Simulation summary

CaGa$_{4}$O$_{7}$ in C2/c, C$_{\mathrm{O}}$ (site 1 of 4), substituted fraction x = 1/14 by MACE-MPA-0 (machine-learned potential) => substitution energy 7.2 eV
Ga$_{2}$NP in Cm, (010)-oriented surface, t$_{film}$ = 5.3 Å by GGA-PBEsol => ionization energy 5.4 eV
PuCo$_{2}$Si$_{2}$ in Fmmm, Pt$_{\mathrm{Co}}$, substituted fraction x = 1/12 by DFT-LDA (remark: doubtful: it includes the strain energy of another functional's geometry) => substitution energy -0.5 eV
Pt5NiGeSi2 in C2, neutral Si-on-Ge antisite, 36-atom cell by r2SCAN+SOC => density of states within about 0.4 eV of the Fermi level 0.322 states/eV per atom